Crystal & Symmetry & Theory & Bulk elastic modulus [GPa] \\
\hline
AuAgNa2Te2 & P-6m2, no. 187 & PET-OMat-S (machine-learned potential) & 29 \\
RuNiLaSi2 & P4/nmm, no. 129 & PET-OMat-S (machine-learned potential) & 124 \\
RuMo2SiN2 & P4mm & PET-OMat-S (machine-learned potential) & 258 \\
Li3AsS3Te & R3m, no. 160 & MACE-MPA-0 (machine-learned potential) & 12 \\
HfAg3NaS4 & P-43m, no. 215 & DFT (r2SCAN) & 35 \\
ZnIrMg2O6 & R3, no. 146 & MACE-MPA-0 (machine-learned potential) & 116 \\
IrYGe2 & Cmcm, no. 63 & DFT (r2SCAN) & 124 \\
Y2Se3 & P-3m1, no. 164 & sX-LDA & 67 \\
ordered Hg0.5Zn0.5Se0.25Te0.75 & P3m1, no. 156 & PET-OMat-S (machine-learned potential) & 39 \\
Er2SbSe & R-3m, no. 166 & PET-OMat-S (machine-learned potential) & 66 \\
Be2SnSiPAs3 & P1 & PET-OMat-S (machine-learned potential) & 70 \\
Mo2Co4AlTa & P-4m2, no. 115 & PET-OMat-S (machine-learned potential) & 185 \\
Cu2Co3Ba & P6/mmm, no. 191 & DFT (r2SCAN) & 89 \\
CuV3 & Pm-3m, no. 221 & PET-OMAD-S (machine-learned potential) & 183 \\
Cs2ThI6 & Fm-3m & DFT (PBEsol) & 10 \\
Ni3Cr & Pmmn, no. 59 & PET-OMat-S (machine-learned potential) & 181 \\